Compound & Symmetry & Theory & Remark & Result \\
\hline
Ba$_{3}$CoN$_{3}$ & P6$_{3}$/m, no. 176 & DFT (r2SCAN) & - & largest local moment 2.01 μB; net magnetization 0.00 T; magnetic energy difference ΔE = E$_{other}$ − E$_{FM}$ (lowest-energy other order) -57 meV per magnetic atom \\
TiNbMn2Co4 & P4/mmm & DFT (r2SCAN) & - & largest local moment 3.50 μB; net magnetization 1.25 T; modulus of the electron spin polarization P(E$_{F}$) 85 %; magnetic energy difference ΔE = E$_{other}$ − E$_{FM}$ (lowest-energy other order) 129 meV per magnetic atom \\
FeCu$_{3}$Al$_{6}$ & P$\bar{3}$m1, no. 164 & DFT (r2SCAN) & - & largest local moment 1.34 μB; net magnetization 0.08 T; modulus of the electron spin polarization P(E$_{F}$) 15 %; magnetic energy difference ΔE = E$_{other}$ − E$_{FM}$ (lowest-energy other order) 9 meV per magnetic atom \\
LiCoPd$_{2}$ & P$\bar{6}$m2, no. 187 & DFT (r2SCAN) & - & largest local moment 2.13 μB; net magnetization 0.49 T; modulus of the electron spin polarization P(E$_{F}$) 55 % \\
Na$_{4}$SrFe$_{3}$(PO$_{4}$)$_{4}$ & Pm, no. 6 & r2SCAN+U & the magnetic order is undecided & largest local moment 3.42 μB; net magnetization 0.14 T; magnetic energy difference ΔE = E$_{other}$ − E$_{FM}$ (lowest-energy other order) -2 meV per magnetic atom \\
Sr2NiRh3O8 & R-3m & DFT (r2SCAN) & - & largest local moment 1.63 μB; net magnetization 0.00 T; modulus of the electron spin polarization P(E$_{F}$) 0.00 %; magnetic energy difference ΔE = E$_{other}$ − E$_{FM}$ (lowest-energy other order) -2 meV per magnetic atom \\
SrRh$_{2}$Sb$_{2}$ & P4/nmm, no. 129 & DFT (r2SCAN) & the magnetic order is undecided & largest local moment 0.31 μB; net magnetization 0.00 T; modulus of the electron spin polarization P(E$_{F}$) 0.00 %; magnetic energy difference ΔE = E$_{other}$ − E$_{FM}$ (lowest-energy other order) -1 meV per magnetic atom \\
FeNiB$_{2}$ & Pmn2$_{1}$, no. 31 & DFT (r2SCAN) & - & largest local moment 1.70 μB; net magnetization 0.00 T; modulus of the electron spin polarization P(E$_{F}$) 0.00 %; magnetic energy difference ΔE = E$_{other}$ − E$_{FM}$ (lowest-energy other order) -38 meV per magnetic atom \\
U$_{2}$Fe$_{2}$C$_{3}$ & C2/m, no. 12 & DFT (r2SCAN) & - & largest local moment 2.08 μB; net magnetization 0.00 T; modulus of the electron spin polarization P(E$_{F}$) 0.00 %; magnetic energy difference ΔE = E$_{other}$ − E$_{FM}$ (lowest-energy other order) -58 meV per magnetic atom \\
Cs$_{2}$KFeF$_{6}$ double perovskite & - & DFT (r2SCAN) & the magnetic order is undecided & largest local moment 4.03 μB; net magnetization 0.32 T; magnetic energy difference ΔE = E$_{other}$ − E$_{FM}$ (lowest-energy other order) 0.0 meV per magnetic atom \\
Fe3Ga2Al6 & P-1 & DFT (r2SCAN) & - & largest local moment 1.50 μB; net magnetization 0.00 T; modulus of the electron spin polarization P(E$_{F}$) 0.00 %; magnetic energy difference ΔE = E$_{other}$ − E$_{FM}$ (lowest-energy other order) -69 meV per magnetic atom \\
Na$_{2}$CrF$_{4}$ & P2$_{1}$/c, no. 14 & r2SCAN+U & the magnetic order is undecided & largest local moment 3.09 μB; net magnetization 0.53 T; magnetic energy difference ΔE = E$_{other}$ − E$_{FM}$ (lowest-energy other order) 1 meV per magnetic atom \\
Mg$_{2}$Ta$_{2}$V$_{2}$O$_{9}$ & P$\bar{3}$c1, no. 165 & DFT (r2SCAN) & - & largest local moment 2.09 μB; magnetic energy difference ΔE = E$_{other}$ − E$_{FM}$ (lowest-energy other order) -215 meV per magnetic atom \\
LiCuMn$_{5}$Te$_{8}$ & P3m1, no. 156 & DFT (r2SCAN) & the magnetic order is undecided & largest local moment 4.35 μB; net magnetization 0.63 T; modulus of the electron spin polarization P(E$_{F}$) 97 %; magnetic energy difference ΔE = E$_{other}$ − E$_{FM}$ (lowest-energy other order) 0.0 meV per magnetic atom \\
Sc4N3 & Pm-3m & DFT (r2SCAN) & the magnetic order is undecided & largest local moment 0.05 μB; net magnetization 0.04 T; modulus of the electron spin polarization P(E$_{F}$) 39 %; magnetic energy difference ΔE = E$_{other}$ − E$_{FM}$ (lowest-energy other order) 0.0 meV per magnetic atom \\
Ho3Ni2TaO9 & P21/c & r2SCAN+U & 4f moments left out & largest local moment 1.66 μB; net magnetization 0.00 T; magnetic energy difference ΔE = E$_{other}$ − E$_{FM}$ (lowest-energy other order) -48 meV per magnetic atom \\